First-principles data

formula; space group; system; functional; minimum direct G0W0 band gap (r2SCAN starting point) [eV]; Eg,dir − Eg (G0W0 on r2SCAN) [eV]
Fr5Pb2F9; R32; start: r²SCAN; G0W0 from r²SCAN; 5.69; 0.00